PBEsol gives HfO9Pb3Zr2 in P3m1 a θ_D from the mean sound velocity of 351.6 K.
SevenNet-l3i5 (machine-learned potential) gives Hf3Nb3Pd2 in Immm a θ_D from the mean sound velocity of 177.1 K.
BEEF-vdW gives Al2RhRu in P4/mmm a θ_D from the mean sound velocity of 524.7 K.
PBEsol predicts that zirconium germanate in C2/m has a θ_D from the mean sound velocity of 349.7 K.
MACE-MPA-0 (machine-learned potential) gives Ge4SSe2Sn2Te3 in Cm a θ_D from the mean sound velocity of 171.6 K.
PBEsol gives CsMgNaO2 in C2/c a θ_D from the mean sound velocity of 293.5 K.
PBEsol gives BiGaPt2Zr2 in I-42d a θ_D from the mean sound velocity of 273.7 K.
PBEsol gives K2TeSe3 in Cc a θ_D from the mean sound velocity of 143.3 K.